Task: estimate the r2SCAN meta-GGA result for MnNi₅ (Amm2, orthorhombic).
Answer: density 8.744 g/cm3, average distance from each atom to its closest neighbor 2.459 angstrom, lattice constant a 4.046 angstrom, cell length b 2.544 angstrom, lattice constant c 12.86 angstrom and average distance between Ni and its 12 nearest neighbours 2.496 angstrom

Q: What does r2SCAN meta-GGA give for Hg3ZnSeSTe2 (P3m1) (2 + 2 superlattice)?
A: The density is 7.170 g/cm3, the average distance from each atom to its closest neighbor is 2.598 angstrom, the lattice constant a is 4.380 angstrom, the lattice constant c is 28.82 angstrom, the average distance between S and its 4 nearest neighbours is 2.594 angstrom and the average distance between Se and its 4 nearest neighbours is 2.663 angstrom.

Q: What does r2SCAN meta-GGA give for CoSi₂ (I4/mcm, tetragonal)?
A: The density is 5.387 g/cm3, the average distance from each atom to its closest neighbor is 2.374 angstrom, the lattice constant a is 5.436 angstrom, the lattice constant c is 4.803 angstrom and the average distance between Si and its 15 nearest neighbours is 2.726 angstrom.
Experiment gives CoSi2 (cubic, Fm-3m) a density of 4.95 g/cm³.

Q: What does HSE06 hybrid DFT give for YAgO₂ (P6₃/mmc, hexagonal)?
A: The density is 5.760 g/cm3, the average distance from each atom to its closest neighbor is 2.114 angstrom, the lattice constant a is 3.505 angstrom, the lattice constant c is 12.40 angstrom and the average distance between Ag and its 2 nearest neighbours is 2.061 angstrom.

Q: What does r2SCAN meta-GGA give for Ta₂VMn (P4/mmm, tetragonal)?
A: The density is 13.01 g/cm3, the average distance from each atom to its closest neighbor is 2.670 angstrom, the lattice constant a is 3.077 angstrom, the lattice constant c is 6.309 angstrom and the average distance between V and its 8 nearest neighbours is 2.723 angstrom.

Q: What does HSE06 hybrid DFT give for Rh₂BiSbS₂ (P2₁, monoclinic) (2 + 2 superlattice)?
A: The density is 8.883 g/cm3, the average distance from each atom to its closest neighbor is 2.467 angstrom, the lattice constant a is 6.077 angstrom, the cell length b is 6.076 angstrom, the lattice constant c is 6.082 angstrom and the conventional unit-cell parameter β is 90.70 degrees.

Q: What does HSE06 hybrid DFT give for CsKCAs₂ (Cm, monoclinic) (1 + 1 superlattice)?
A: The density is 2.938 g/cm3, the average distance from each atom to its closest neighbor is 2.335 angstrom, the lattice constant a is 7.633 angstrom, the cell length b is 7.279 angstrom, the lattice constant c is 7.090 angstrom and the conventional unit-cell parameter β is 106.7 degrees.

Task: estimate the r2SCAN meta-GGA result for Mo6RhGa (Pm-3).
Answer: density 10.22 g/cm3, average distance from each atom to its closest neighbor 2.529 angstrom, lattice constant a 4.955 angstrom and average distance between Mo and its 14 nearest neighbours 2.879 angstrom

Q: What does r2SCAN meta-GGA give for ordered InSeTe₀.₅S₀.₅ (Cm, monoclinic) (1 + 1 superlattice)?
A: The density is 5.428 g/cm3, the average distance from each atom to its closest neighbor is 2.559 angstrom, the lattice constant a is 14.30 angstrom, the cell length b is 3.959 angstrom, the lattice constant c is 6.017 angstrom and the conventional unit-cell parameter β is 100.6 degrees.

Q: What does HSE06 hybrid DFT give for Ca₂MgH₆ (P3̄m1, trigonal)?
A: The density is 1.963 g/cm3, the average distance from each atom to its closest neighbor is 2.017 angstrom, the lattice constant a is 5.282 angstrom, the lattice constant c is 3.868 angstrom and the average distance between Ca and its 12 nearest neighbours is 2.511 angstrom.

Q: What does DFT (PBEsol) give for LuVCo₄ (F4̄3m, cubic) (remark: doubtful)?
A: The density is 10.19 g/cm3, the average distance from each atom to its closest neighbor is 2.505 angstrom, the lattice constant a is 6.700 angstrom and the average distance between V and its 16 nearest neighbours is 2.809 angstrom.

Task: estimate the r2SCAN meta-GGA result for ordered RhAl₀.₅Ga₀.₅ (R3̄m, rhombohedral) (2 + 2 superlattice).
Answer: density 9.394 g/cm3, average distance from each atom to its closest neighbor 2.571 angstrom, lattice constant a 4.227 angstrom, lattice constant c 20.73 angstrom, average distance between Al and its 8 nearest neighbours 2.587 angstrom and average distance between Ga and its 8 nearest neighbours 2.592 angstrom

Task: estimate the HSE06 hybrid DFT result for Pb4Cd2Se3S3 (Pmmn) (2 + 2 superlattice).
Answer: density 7.405 g/cm3, average distance from each atom to its closest neighbor 2.825 angstrom, lattice constant a 6.023 angstrom, cell length b 12.49 angstrom, lattice constant c 8.267 angstrom and average distance between S and its 6 nearest neighbours 2.931 angstrom

Task: estimate the r2SCAN meta-GGA result for ZnCd₅SeSTe₄ (P3m1, trigonal) (2 + 2 superlattice).
Answer: density 5.514 g/cm3, average distance from each atom to its closest neighbor 2.668 angstrom, lattice constant a 4.451 angstrom, lattice constant c 43.84 angstrom, average distance between S and its 4 nearest neighbours 2.600 angstrom and average distance between Se and its 4 nearest neighbours 2.661 angstrom

Task: estimate the HSE06 hybrid DFT result for MgAl₂S₄ (I4̄, tetragonal).
Answer: density 2.213 g/cm3, average distance from each atom to its closest neighbor 2.283 angstrom, lattice constant a 5.527 angstrom, lattice constant c 10.15 angstrom and average distance between S and its 3 nearest neighbours 2.324 angstrom

Task: estimate the r2SCAN meta-GGA result for BaPbZn₂Sb₂F₂ (P2₁/m, monoclinic) (2 + 2 superlattice).
Answer: density 6.735 g/cm3, average distance from each atom to its closest neighbor 2.598 angstrom, lattice constant a 8.722 angstrom, cell length b 4.373 angstrom, lattice constant c 9.796 angstrom and conventional unit-cell parameter β 92.70 degrees